DFT results

the conversion of [ZrF(OH)$_3$(H$_2$O)$_2$] to [ZrF$_2$(OH)$_2$(H$_2$O)$_2$] in water with uptake of HF and release of H$_2$O was studied in ωB97M-V/SMD//B3LYP-D4 with 12 explicit outer waters (remark: not checked against measurements, and ωB97M-V/SMD's mean absolute error on binding constants is 1.8 log units), where its log_10 K (25 °C) equals 9.2 and its ΔG°_rxn(25 °C) equals -52.4 kJ mol⁻¹.
the binding of neutral C$_7$H$_5$NO$_4$ to [Ti(OH)$_4$(H$_2$O)$_2$] in water yielding [TiO(C$_7$H$_3$NO$_4$)(H$_2$O)$_3$] and 2 H$_2$O (ligand, in any protonation state: dipicolinate) was studied in ωB97M-V/C-PCM//B3LYP-D4 with no outer waters (remark: not checked against measurements, and ωB97M-V/SMD's mean absolute error on binding constants is 8.1 log units), where its log_10 K (25 °C) equals 14.1.
Within PBE0-D3(BJ)/SMD//B3LYP-D4 with no outer waters, the conversion of [Si(OH)$_4$] to [Si(C$_6$H$_6$O$_7$)(OH)$_2$(H$_2$O)] in water with uptake of C$_6$H$_8$O$_7$ and release of H$_2$O (ligand, in any protonation state: citrate) (remark: not checked against measurements, and ωB97M-V/SMD's mean absolute error on binding constants is 8.1 log units) is found to have a log_10 K (25 °C) of -3.1.
the aqueous equilibrium [MoOF(OH)3]⁻ + HF ⇌ [MoOF2(OH)2]⁻ + H2O was studied in ωB97M-V/SMD//B3LYP-D4 with 12 explicit outer waters (remark: not checked against measurements, and ωB97M-V/SMD's mean absolute error on binding constants is 1.8 log units), where its log_10 K (25 °C) equals 4.8 and its ΔG°_rxn(25 °C) equals -27.5 kJ mol⁻¹.
Within LC-ωPBE-D3(BJ)/SMD//B3LYP-D4 with no outer waters, the conversion of [As(OH)$_3$] to [As(C$_3$H$_3$O$_4$)(OH)$_2$] in water with uptake of C$_3$H$_4$O$_4$ and release of H$_2$O (ligand, in any protonation state: malonate) (remark: not checked against measurements, and ωB97M-V/SMD's mean absolute error on binding constants is 8.1 log units) is found to have a log_10 K (25 °C) of -1.4.
the reaction [TiO(OH)$_4$]²⁻ + HF ⇌ [TiOF(OH)$_3$]²⁻ + H$_2$O in aqueous solution was studied in PBE0-D3(BJ)/SMD//B3LYP-D4 with 12 explicit outer waters (remark: not checked against measurements, and ωB97M-V/SMD's mean absolute error on binding constants is 1.8 log units), where its log_10 K (25 °C) equals 8.5.
Within r²SCAN-D4/SMD//B3LYP-D4 with no outer waters, the aqueous-phase conversion of [SiO(OH)$_3$]⁻ to [Si(C$_6$H$_4$O$_2$)(OH)$_3$]⁻ by C$_6$H$_6$O$_2$ with release of H$_2$O (ligand, in any protonation state: catecholate) (remark: not checked against measurements, and ωB97M-V/SMD's mean absolute error on binding constants is 8.1 log units) is found to have a log_10 K (25 °C) of 6.2.
the aqueous equilibrium [Si(C2H4NO2)(OH)3] + C2H5NO2 ⇌ [Si(C2H4NO2)2(OH)2] + H2O (ligand, in any protonation state: glycinate) was studied in ωB97M-V/SMD//B3LYP-D4 with 12 explicit outer waters plus a DLPNO-CCSD(T) correction found without them (remark: not checked against measurements, and ωB97M-V/SMD's mean absolute error on binding constants is 1.8 log units), where its log_10 K (25 °C) equals 0.9.
the conversion of [SnF(OH)$_3$(H$_2$O)$_2$] to [SnF$_2$(OH)$_2$(H$_2$O)$_2$] in water with uptake of HF and release of H$_2$O was studied in r²SCAN-D4/SMD//B3LYP-D4 with 12 explicit outer waters (remark: not checked against measurements, and ωB97M-V/SMD's mean absolute error on binding constants is 1.8 log units), where its log_10 K (25 °C) equals 4.9.
Within ωB97M-V/SMD//B3LYP-D4 with 12 explicit outer waters plus a DLPNO-CCSD(T) correction found without them, the binding of neutral C$_2$H$_2$O$_4$ to [Ti(OH)$_4$(H$_2$O)$_2$] in water yielding [Ti(C$_2$O$_4$)(OH)$_2$(H$_2$O)$_2$] and 2 H$_2$O (ligand, in any protonation state: oxalate) (remark: not checked against measurements, and ωB97M-V/SMD's mean absolute error on binding constants is 1.8 log units) is found to have a log_10 K (25 °C) of 14.3.
Within ωB97M-V/SMD//B3LYP-D4 with no outer waters, [TiO(H$_2$O)$_5$]²⁺(aq) + C$_2$H$_5$NO$_2$(aq) ⇌ [TiO(C$_2$H$_5$NO$_2$)(H$_2$O)$_4$]²⁺(aq) + H$_2$O (ligand, in any protonation state: glycinate) (remark: not checked against measurements, and ωB97M-V/SMD's mean absolute error on binding constants is 8.1 log units) is found to have a log_10 K (25 °C) of 4.3 and a ΔG°_rxn(25 °C) of -24.3 kJ mol⁻¹.
Within ωB97M-V/SMD//B3LYP-D4 with no outer waters, the aqueous-phase conversion of [VOF$_4$(H$_2$O)]⁻ to [VF$_5$(OH)]⁻ by HF with release of H$_2$O (remark: not checked against measurements, and ωB97M-V/SMD's mean absolute error on binding constants is 8.1 log units) is found to have a log_10 K (25 °C) of -17.1 and a ΔG°_rxn(25 °C) of 97.6 kJ mol⁻¹.
Within r²SCAN-D4/SMD//B3LYP-D4 with 12 explicit outer waters, the aqueous equilibrium [ZrCl(OH)(H2O)6]²⁺ + Cl⁻ + H⁺ ⇌ [ZrCl2(H2O)6]²⁺ + H2O (remark: not checked against measurements, and ωB97M-V/SMD's mean absolute error on binding constants is 1.8 log units) is found to have a log_10 K (25 °C) of -5.1.
the aqueous equilibrium [WO2(O2)(OH)]⁻ + H2O2 ⇌ [WO(O2)2(OH)(H2O)]⁻ (ligand, in any protonation state: peroxide) was studied in ωB97M-V/SMD//B3LYP-D4 with 12 explicit outer waters plus a DLPNO-CCSD(T) correction found without them (remark: not checked against measurements, and ωB97M-V/SMD's mean absolute error on binding constants is 1.8 log units), where its log_10 K (25 °C) equals 9.4.
Within r²SCAN-D4/SMD//B3LYP-D4 with 12 explicit outer waters, the aqueous ligand substitution [TaO(OH)$_3$(H$_2$O)$_2$] + H⁺ + Cl⁻ → [TaCl(OH)$_4$(H$_2$O)] + H$_2$O (remark: not checked against measurements, and ωB97M-V/SMD's mean absolute error on binding constants is 1.8 log units) is found to have a log_10 K (25 °C) of -0.6.
the aqueous complexation of [TiO(H$_2$O)$_5$]²⁺ by C$_2$H$_8$O$_7$P$_2$ yielding [Ti(C$_2$H$_7$O$_7$P$_2$)(OH)(H$_2$O)$_3$]²⁺ + 2 H$_2$O (ligand, in any protonation state: 1-hydroxyethane-1,1-diphosphonate) was studied in PBE0-D3(BJ)/SMD//B3LYP-D4 with no outer waters (remark: not checked against measurements, and ωB97M-V/SMD's mean absolute error on binding constants is 8.1 log units), where its log_10 K (25 °C) equals 5.7.
the binding of neutral C$_3$H$_4$O$_4$ to [Hf(C$_3$H$_2$O$_4$)(OH)$_2$(H$_2$O)$_4$] in water yielding [Hf(C$_3$H$_2$O$_4$)$_2$(H$_2$O)$_3$] and 3 H$_2$O (ligand, in any protonation state: malonate) was studied in r²SCAN-D4/SMD//B3LYP-D4 with 12 explicit outer waters (remark: not checked against measurements, and ωB97M-V/SMD's mean absolute error on binding constants is 1.8 log units), where its log_10 K (25 °C) equals 9.7.
Within PBE0-D3(BJ)/SMD//B3LYP-D4 with no outer waters, the aqueous-phase conversion of [CrOF$_4$(OH)]⁻ to [CrOF$_5$]⁻ by HF with release of H$_2$O (remark: not checked against measurements, and ωB97M-V/SMD's mean absolute error on binding constants is 8.1 log units) is found to have a log_10 K (25 °C) of -2.5.
Within ωB97M-V/SMD//B3LYP-D4 with 12 explicit outer waters, the aqueous equilibrium [Hf(OH)2(H2O)6]²⁺ + C2H4O2 ⇌ [Hf(C2H3O2)(OH)(H2O)4]²⁺ + 3 H2O (ligand, in any protonation state: acetate) (remark: not checked against measurements, and ωB97M-V/SMD's mean absolute error on binding constants is 1.8 log units) is found to have a log_10 K (25 °C) of 4.3 and a ΔG°_rxn(25 °C) of -24.6 kJ mol⁻¹.
the aqueous-phase conversion of [SiO(OH)$_3$]⁻ to [Si(C$_4$H$_4$O$_5$)(OH)$_3$]⁻ by C$_4$H$_6$O$_5$ with release of H$_2$O (ligand, in any protonation state: L-malate) was studied in ωB97M-V/SMD//B3LYP-D4 with 12 explicit outer waters plus a DLPNO-CCSD(T) correction found without them (remark: not checked against measurements, and ωB97M-V/SMD's mean absolute error on binding constants is 1.8 log units), where its log_10 K (25 °C) equals 4.9.
the aqueous-phase conversion of [SiO(OH)$_3$]⁻ to [Si(H$_2$SiO$_4$)(OH)$_3$]⁻ by H$_4$SiO$_4$ with release of H$_2$O (ligand, in any protonation state: silicate) was studied in PBE0-D3(BJ)/SMD//B3LYP-D4 with 12 explicit outer waters (remark: not checked against measurements, and ωB97M-V/SMD's mean absolute error on binding constants is 1.8 log units), where its log_10 K (25 °C) equals 2.4.
Within LC-ωPBE-D3(BJ)/SMD//B3LYP-D4 with no outer waters, the aqueous equilibrium [B(OH)4]⁻ + C2H2O4 ⇌ [B(C2O4)(OH)2]⁻ + 2 H2O (ligand, in any protonation state: oxalate) (remark: not checked against measurements, and ωB97M-V/SMD's mean absolute error on binding constants is 8.1 log units) is found to have a log_10 K (25 °C) of 16.1.
Within PBE0-D3(BJ)/SMD//B3LYP-D4 with 12 explicit outer waters, the aqueous equilibrium [MoO3(OH)]⁻ + C3H4O4 ⇌ [MoO2(C3H2O4)(OH)(H2O)]⁻ (ligand, in any protonation state: malonate) (remark: not checked against measurements, and ωB97M-V/SMD's mean absolute error on binding constants is 1.8 log units) is found to have a log_10 K (25 °C) of -2.4.
Within ωB97M-V/SMD//B3LYP-D4 with 12 explicit outer waters plus a DLPNO-CCSD(T) correction found without them, the conversion of [TaO(OH)$_3$(H$_2$O)$_2$] to [Ta(NH$_2$O)(OH)$_4$(H$_2$O)] in water with uptake of NH$_2$OH and release of H$_2$O (ligand, in any protonation state: hydroxylamine) (remark: not checked against measurements, and ωB97M-V/SMD's mean absolute error on binding constants is 1.8 log units) is found to have a log_10 K (25 °C) of 1.1.
the conversion of [Mo(OH)$_4$(H$_2$O)$_2$] to [MoF(OH)$_3$(H$_2$O)$_2$] in water with uptake of HF and release of H$_2$O was studied in r²SCAN-D4/SMD//B3LYP-D4 with 12 explicit outer waters (remark: not checked against measurements, and ωB97M-V/SMD's mean absolute error on binding constants is 1.8 log units), where its log_10 K (25 °C) equals 2.3.
the conversion of [WOF$_3$(H$_2$O)$_2$] to [WF$_4$(OH)(H$_2$O)] in water with uptake of HF and release of H$_2$O was studied in LC-ωPBE-D3(BJ)/SMD//B3LYP-D4 with no outer waters (remark: not checked against measurements, and ωB97M-V/SMD's mean absolute error on binding constants is 8.1 log units), where its log_10 K (25 °C) equals -1.2.
Within ωB97M-V/SMD//B3LYP-D4 with 12 explicit outer waters, the aqueous-phase conversion of [TeO(OH)$_5$]⁻ to [TeOF(OH)$_4$]⁻ by HF with release of H$_2$O (remark: not checked against measurements, and ωB97M-V/SMD's mean absolute error on binding constants is 1.8 log units) is found to have a log_10 K (25 °C) of 1.7 and a ΔG°_rxn(25 °C) of -9.9 kJ mol⁻¹.
Within LC-ωPBE-D3(BJ)/SMD//B3LYP-D4 with no outer waters, the aqueous complexation of [MoO$_2$(OH)$_2$(H$_2$O)] by H$_4$SiO$_4$ to produce [MoO$_2$(H$_3$SiO$_4$)(OH)(H$_2$O)$_2$] (ligand, in any protonation state: silicate) (remark: not checked against measurements, and ωB97M-V/SMD's mean absolute error on binding constants is 8.1 log units) is found to have a log_10 K (25 °C) of -0.6.
Within ωB97M-V/C-PCM//B3LYP-D4 with no outer waters, the conversion of [Ru(HO$_2$)(OH)$_3$(H$_2$O)$_2$] to [Ru(HO$_2$)$_2$(OH)$_2$(H$_2$O)$_2$] in water with uptake of H$_2$O$_2$ and release of H$_2$O (ligand, in any protonation state: peroxide) (remark: not checked against measurements, and ωB97M-V/SMD's mean absolute error on binding constants is 8.1 log units) is found to have a log_10 K (25 °C) of 3.2.
the conversion of [CrO$_2$(OH)$_2$] to [CrO$_2$(O$_2$)(H$_2$O)] in water with uptake of H$_2$O$_2$ and release of H$_2$O (ligand, in any protonation state: peroxide) was studied in r²SCAN-D4/SMD//B3LYP-D4 with no outer waters (remark: not checked against measurements, and ωB97M-V/SMD's mean absolute error on binding constants is 8.1 log units), where its log_10 K (25 °C) equals 3.0.
Within PBE0-D3(BJ)/SMD//B3LYP-D4 with 12 explicit outer waters, the reaction [Sn(OH)$_6$]²⁻ + H$_2$O$_2$ ⇌ [Sn(HO$_2$)(OH)$_5$]²⁻ + H$_2$O in aqueous solution (ligand, in any protonation state: peroxide) (remark: not checked against measurements, and ωB97M-V/SMD's mean absolute error on binding constants is 1.8 log units) is found to have a log_10 K (25 °C) of 2.8.
Within r²SCAN-D4/SMD//B3LYP-D4 with 12 explicit outer waters, the conversion of [Sn(OH)$_4$(H$_2$O)$_2$] to [Sn(HO$_2$)(OH)$_3$(H$_2$O)$_2$] in water with uptake of H$_2$O$_2$ and release of H$_2$O (ligand, in any protonation state: peroxide) (remark: not checked against measurements, and ωB97M-V/SMD's mean absolute error on binding constants is 1.8 log units) is found to have a log_10 K (25 °C) of -0.2.